The reaction O-Sn(NMe2)3* + H2S → O-Sn(NMe2)2(SH)* + HNMe2 (co-reactant's ligand exchange; following O-H* + Sn(NMe2)4 → O-Sn(NMe2)3* + HNMe2; the grafted Sn is bonded to one O of the surface) on (101) surface of α-cristobalite SiO2 with 4.9 Q³ silanols per nm² (A_cell = 1.63 nm²) was studied in transition-state theory on RPBE//r²SCAN+rVV10 (remark: r2SCAN+rVV10 missed its lab check on barriers; this method's largest rise lies between other states), where its log10 reaction rate (s⁻¹ per free site, from the gas, 1 Torr, 100 °C) equals -2.6, its log10 reaction rate (s⁻¹ per free site, from the gas, 1 Torr, 200 °C) equals -1.8, its log10 reaction rate (s⁻¹ per free site, from the gas, 1 Torr, 300 °C) equals -1.2 and its log10 reaction rate (s⁻¹ per free site, from the gas, 1 Torr, 400 °C) equals -0.8.